Formula  Case  Theory  Remark  Result
hydroxylated monoclinic ZrO2(-111) with 4.5 bridging OH nm⁻²  reaction O-H* + HfCl4 → O-HfCl3* + HCl, cell footprint 1.33 nm², gas pressure set to 10 Pa  transition-state theory on rev-vdW-DF2//r2SCAN+rVV10  this method missed its lab check on sticking probabilities; a higher saddle may lie on the way; an unconfirmed saddle; includes a rearrangement of the surface; the saddle covers only part of the step; the saddle may be that of another motion; with estimated vibrations  log10 of the net rate per site in s⁻¹ at 150 °C, ignoring competing reactions 0.8; log10 of the net rate per site in s⁻¹ at 250 °C, ignoring competing reactions 3.3; log10 of the net rate per site in s⁻¹ at 350 °C, ignoring competing reactions 4.0; log10 of the net rate per site in s⁻¹ at 450 °C, ignoring competing reactions 4.0
a-SiO2 with a surface OH coverage of 4.1 per nm²  reaction [C2H3O2]* + WF6 → F* + [C2H3O2]WF5 at a full inhibitor layer of acetic acid (bound by AcOH + OH* → C2H3O2* + H2O; 3.4 per nm²), less one molecule per cell,, cell footprint 1.45 nm², gas pressure set to 10 Pa  transition-state theory on ωB97M-V//r2SCAN+rVV10  not checked against measurements; an unconfirmed saddle; one patch of a glass that a learned potential made; the slab has a lower form; with estimated vibrations  log10 of the net rate per site in s⁻¹ at 250 °C, ignoring competing reactions -5.7; log10 of the net rate per site in s⁻¹ at 400 °C, ignoring competing reactions -4.9; log10 of the net rate per site in s⁻¹ at 550 °C, ignoring competing reactions -4.3
clean (0001) surface of ruthenium  reaction Hf(NMe2)4 → Hf(NMe2)3* + NMe2* (Hf(NMe2)4 = tetrakis(dimethylamido)hafnium) at a full inhibitor layer of methanethiol (bound by MeSH → CH3S* + ½ H2; 6.3 per nm²), cell footprint 1.57 nm², gas pressure set to 10 Pa  transition-state theory on r2SCAN+rVV10  not checked against measurements; an unconfirmed saddle; the inhibitors move aside, over an unknown barrier; the product can fall back, so it assumes a further step that takes 1 s; with estimated vibrations  log10 of the net rate per site in s⁻¹ at 150 °C, ignoring competing reactions -30.4; log10 of the net rate per site in s⁻¹ at 250 °C, ignoring competing reactions -28.5; log10 of the net rate per site in s⁻¹ at 350 °C, ignoring competing reactions -27.1
amorphous MoO3 with 4.1 OH per nm² (a model of molybdenum's native oxide)  reaction Ru(dmbd)(CO)3 → Ru(dmbd)(CO)2* + CO (Ru(dmbd)(CO)3 = tricarbonyl(2,3-dimethylbutadiene)ruthenium), 1.46 nm² cell, gas at 10 Pa  transition-state theory on HSE06-D3(BJ)//r2SCAN+rVV10  r2SCAN+rVV10 missed its lab check on sticking probabilities; an approximate top, which may be no true saddle; an electron probably moves on adsorption; its electronic state is in doubt; one patch of a glass that a learned potential made  log10 of the net rate per site in s⁻¹ at 150 °C, ignoring competing reactions -5.5; log10 of the net rate per site in s⁻¹ at 250 °C, ignoring competing reactions -4.7; log10 of the net rate per site in s⁻¹ at 350 °C, ignoring competing reactions -4.2; log10 of the net rate per site in s⁻¹ at 450 °C, ignoring competing reactions -3.7
TiN (100), bare  reaction [C5H4N]* + Mo(PhEt)2 → [C5H4N]Mo(PhEt)* + PhEt (Mo(PhEt)2 = bis(ethylbenzene)molybdenum) at a full inhibitor layer of pyridine (bound by pyridine → C5H4N* + ½ H2; 4.5 per nm²), cell footprint 1.78 nm², gas pressure set to 10 Pa  transition-state theory on optB88-vdW//r2SCAN+rVV10  not checked against measurements; a structure isn't fully relaxed; from a constrained structure, not a true saddle; its electronic state is in doubt; the final products' energy is unknown; with estimated vibrations  log10 of the net rate per site in s⁻¹ at 150 °C, ignoring competing reactions -63.1; log10 of the net rate per site in s⁻¹ at 250 °C, ignoring competing reactions -51.4; log10 of the net rate per site in s⁻¹ at 350 °C, ignoring competing reactions -43.4
bare WC(0001), ending in W  reaction Hf(NMe2)4 → C8H23HfN4* + H* (by C-H scission; Hf(NMe2)4 = tetrakis(dimethylamido)hafnium), cell footprint 0.88 nm², gas pressure set to 10 Pa  transition-state theory on r2SCAN+rVV10  this method missed its lab check on sticking probabilities; crowded by its periodic images  log10 of the net rate per site in s⁻¹ at 150 °C, ignoring competing reactions 4.1; log10 of the net rate per site in s⁻¹ at 250 °C, ignoring competing reactions 4.1; log10 of the net rate per site in s⁻¹ at 350 °C, ignoring competing reactions 4.0; log10 of the net rate per site in s⁻¹ at 450 °C, ignoring competing reactions 4.0
clean (110) surface of tungsten  reaction AlMe3 → AlMe2* + Me* (AlMe3 = trimethylaluminium) at a full inhibitor layer of bis(dimethylamino)dimethylsilane (bound by SiMe2(NMe2)2 → SiC4H12N* + C2H6N*; 1.3 per nm²), cell footprint 1.48 nm², gas pressure set to 10 Pa  transition-state theory on r2SCAN+rVV10  not checked against measurements; from a constrained structure, not a true saddle; the product can fall back, so it assumes a further step that takes 1 s; the top may be a constrained point on the way into the layer; with estimated vibrations  log10 of the net rate per site in s⁻¹ at 150 °C, ignoring competing reactions -5.6; log10 of the net rate per site in s⁻¹ at 250 °C, ignoring competing reactions -7.4; log10 of the net rate per site in s⁻¹ at 350 °C, ignoring competing reactions -8.6
a-Al2O3 with a surface OH coverage of 7.2 per nm²  reaction [C6H5N]H* + MoCp2H2 → [C6H5N]MoH(C5H5)2* + H2 (MoCp2H2 = bis(cyclopentadienyl)dihydridomolybdenum) at a full inhibitor layer of aniline (bound by aniline + OH* → C6H6N* + H2O; 4.5 per nm²), cell footprint 1.11 nm², gas pressure set to 10 Pa  transition-state theory on optB88-vdW//r2SCAN+rVV10  not checked against measurements; from a constrained structure, not a true saddle; one patch of a glass that a learned potential made; the final products' energy is unknown; the slab has a lower form; with estimated vibrations  log10 of the net rate per site in s⁻¹ at 150 °C, ignoring competing reactions -67.1; log10 of the net rate per site in s⁻¹ at 250 °C, ignoring competing reactions -54.4; log10 of the net rate per site in s⁻¹ at 350 °C, ignoring competing reactions -45.8
amorphous Si3N4 with 4.3 NH2 and 4.3 NH per 100 Å² of surface  reaction [C2H3O2]* + Mo(CO)6 → [C2H3O2]Mo(CO)5* + CO at a full inhibitor layer of acetic acid (bound by AcOH + NH2* → C2H3O2* + NH3; 4.3 per nm²), cell footprint 1.16 nm², gas pressure set to 10 Pa  transition-state theory on r2SCAN+rVV10  not checked against measurements; its edge-sharing tetrahedra may be unusually reactive; one patch of a glass that a learned potential made; the slab has a lower form; with estimated vibrations  log10 of the net rate per site in s⁻¹ at 150 °C, ignoring competing reactions -9.3; log10 of the net rate per site in s⁻¹ at 250 °C, ignoring competing reactions -7.6; log10 of the net rate per site in s⁻¹ at 350 °C, ignoring competing reactions -6.4
amorphous HfO2 with 6.7 OH per nm²  reaction [C6H6N]* + HfCp2Cl2 → Cl* + [C6H6N]Hf(C5H5)2Cl (HfCp2Cl2 = dichlorobis(cyclopentadienyl)hafnium) at a full inhibitor layer of aniline (bound by aniline + OH* → C6H6N* + H2O; 4.2 per nm²), less one molecule per cell,, 1.19 nm² cell, gas at 10 Pa  transition-state theory on r2SCAN+rVV10  not checked against measurements; from a constrained structure, not a true saddle; one patch of a glass that a learned potential made; with estimated vibrations  log10 of the net rate per site in s⁻¹ at 150 °C, ignoring competing reactions -16.2; log10 of the net rate per site in s⁻¹ at 250 °C, ignoring competing reactions -13.2; log10 of the net rate per site in s⁻¹ at 350 °C, ignoring competing reactions -11.1
clean (110) surface of molybdenum  reaction HfCpCl3 → Hf(C5H5)Cl2* + Cl* (HfCpCl3 = trichloro(cyclopentadienyl)hafnium), cell footprint 1.12 nm², gas pressure set to 10 Pa  transition-state theory on r2SCAN+rVV10  this method missed its lab check on sticking probabilities; an upper limit; no saddle was found; the adsorbed molecule has a nearly broken bond  log10 of the net rate per site in s⁻¹ at 150 °C, ignoring competing reactions 4.1; log10 of the net rate per site in s⁻¹ at 250 °C, ignoring competing reactions 4.1; log10 of the net rate per site in s⁻¹ at 350 °C, ignoring competing reactions 4.1; log10 of the net rate per site in s⁻¹ at 450 °C, ignoring competing reactions 4.0
clean (111) surface of copper  reaction [C2H5O]* + HfCp(NMe2)3 → NMe2* + [C2H5O]Hf(C5H5)(NMe2)2 (HfCp(NMe2)3 = (cyclopentadienyl)tris(dimethylamido)hafnium) at a full inhibitor layer of ethanol (bound by EtOH → C2H5O* + ½ H2; 4.7 per nm²), less one molecule per cell,, cell footprint 1.48 nm², gas pressure set to 10 Pa  transition-state theory on rev-vdW-DF2//r2SCAN+rVV10  not checked against measurements; from a constrained structure, not a true saddle; with estimated vibrations  log10 of the net rate per site in s⁻¹ at 150 °C, ignoring competing reactions -2.7; log10 of the net rate per site in s⁻¹ at 250 °C, ignoring competing reactions -2.7; log10 of the net rate per site in s⁻¹ at 350 °C, ignoring competing reactions -2.7
amorphous TiO2 with 4.1 OH per nm²  reaction O-H* + HfI4 → O-HfI3* + HI, 1.46 nm² cell, gas at 10 Pa  transition-state theory on optB88-vdW//r2SCAN+rVV10  r2SCAN+rVV10 missed its lab check on sticking probabilities; one patch of a glass that a learned potential made  log10 of the net rate per site in s⁻¹ at 150 °C, ignoring competing reactions 4.0; log10 of the net rate per site in s⁻¹ at 250 °C, ignoring competing reactions 3.9; log10 of the net rate per site in s⁻¹ at 350 °C, ignoring competing reactions 3.9; log10 of the net rate per site in s⁻¹ at 450 °C, ignoring competing reactions 3.9
amorphous WO3 with 4.1 OH per nm² (a model of tungsten's native oxide)  reaction Hf(MeCp)2Me(OMe) → Hf(MeCp)2(OMe)* + Me* (Hf(MeCp)2Me(OMe) = methoxo(methyl)bis(methylcyclopentadienyl)hafnium), 1.46 nm² cell, gas at 10 Pa  transition-state theory on HSE06-D3(BJ)//r2SCAN+rVV10  r2SCAN+rVV10 missed its lab check on sticking probabilities; a lower path may exist; one patch of a glass that a learned potential made; with estimated vibrations  log10 of the net rate per site in s⁻¹ at 150 °C, ignoring competing reactions -4.6; log10 of the net rate per site in s⁻¹ at 250 °C, ignoring competing reactions -4.5; log10 of the net rate per site in s⁻¹ at 350 °C, ignoring competing reactions -4.5; log10 of the net rate per site in s⁻¹ at 450 °C, ignoring competing reactions -4.6
Si(100)-(2×1), with one OH and one H on each dimer, and every OH on the same side of the row  reaction O-H* + MoO2Cl2 → O-MoOCl2(OH)*, 1.18 nm² cell, gas at 10 Pa  transition-state theory on optB88-vdW//r2SCAN+rVV10  r2SCAN+rVV10 missed its lab check on sticking probabilities; a higher saddle may lie on the way; an unconfirmed saddle; from a constrained structure, not a true saddle; the product can fall back, so it assumes a further step that takes 1 s; with estimated vibrations  log10 of the net rate per site in s⁻¹ at 150 °C, ignoring competing reactions -2.9; log10 of the net rate per site in s⁻¹ at 250 °C, ignoring competing reactions -4.8; log10 of the net rate per site in s⁻¹ at 350 °C, ignoring competing reactions -6.3; log10 of the net rate per site in s⁻¹ at 450 °C, ignoring competing reactions -7.4
a-Ta2O5 with a surface OH coverage of 4.7 per nm²  reaction O-H* + Hf(NMe2)4 → O-Hf(NMe2)3* + HNMe2 (Hf(NMe2)4 = tetrakis(dimethylamido)hafnium) at a full inhibitor layer of (dimethylamino)trimethylsilane (bound by SiMe3(NMe2) + H* → SiC3H9* + C2H7N; 3.9 per nm²), less one molecule per cell,, cell footprint 1.27 nm², gas pressure set to 10 Pa  transition-state theory on HSE06-D3(BJ)//r2SCAN+rVV10  not checked against measurements; an unconfirmed saddle; one patch of a glass that a learned potential made; the slab has a lower form; with estimated vibrations  log10 of the net rate per site in s⁻¹ at 150 °C, ignoring competing reactions -3.4; log10 of the net rate per site in s⁻¹ at 250 °C, ignoring competing reactions -3.8; log10 of the net rate per site in s⁻¹ at 350 °C, ignoring competing reactions -4.1
4H-SiC(0001), with one H on each top Si atom  reaction Si-H* + MoO2Cl2 → Si-(MoO2Cl2·H)*, 0.98 nm² cell, gas at 10 Pa  transition-state theory on ωB97M-V//r2SCAN+rVV10  r2SCAN+rVV10 missed its lab check on sticking probabilities; on the hexagonally stacked one of this polytype's two terraces; the product can fall back, so it assumes a further step that takes 1 s  log10 of the net rate per site in s⁻¹ at 150 °C, ignoring competing reactions -11.5; log10 of the net rate per site in s⁻¹ at 250 °C, ignoring competing reactions -9.4; log10 of the net rate per site in s⁻¹ at 350 °C, ignoring competing reactions -8.0; log10 of the net rate per site in s⁻¹ at 450 °C, ignoring competing reactions -7.6
NiAl (110), bare  reaction Hf(NMe2)4 → Hf(NMe2)3* + NMe2* (Hf(NMe2)4 = tetrakis(dimethylamido)hafnium), cell footprint 0.92 nm², gas pressure set to 10 Pa  transition-state theory on rev-vdW-DF2//r2SCAN+rVV10  this method missed its lab check on sticking probabilities; crowded by its periodic images; the product can fall back, so it assumes a further step that takes 1 s; the saddle may be that of another motion  log10 of the net rate per site in s⁻¹ at 150 °C, ignoring competing reactions -8.3; log10 of the net rate per site in s⁻¹ at 250 °C, ignoring competing reactions -7.2; log10 of the net rate per site in s⁻¹ at 350 °C, ignoring competing reactions -9.0; log10 of the net rate per site in s⁻¹ at 450 °C, ignoring competing reactions -10.4
a-Si2N2O surface with 1.7 NH2 nm⁻², 3.4 OH nm⁻² and 3.4 NH nm⁻²  reaction MoF6 → MoF5* + F* (opening one of the surface's Si-N bonds), cell footprint 1.18 nm², gas pressure set to 10 Pa  transition-state theory on optB88-vdW//r2SCAN+rVV10  r2SCAN+rVV10 missed its lab check on sticking probabilities; a higher saddle may lie on the way; includes a surface proton's move; its edge-sharing tetrahedra may be unusually reactive; one patch of a glass that a learned potential made; the slab has a lower form; with estimated vibrations  log10 of the net rate per site in s⁻¹ at 150 °C, ignoring competing reactions -6.0; log10 of the net rate per site in s⁻¹ at 250 °C, ignoring competing reactions -5.1; log10 of the net rate per site in s⁻¹ at 350 °C, ignoring competing reactions -4.5; log10 of the net rate per site in s⁻¹ at 450 °C, ignoring competing reactions -4.2